DFT results

According to HSE06, monoclinic InO8Sc4Tl3 (Pm) has a mixing energy relative to TlScO2 and InScO2 in the Ima2 structure of -1.429 meV per atom.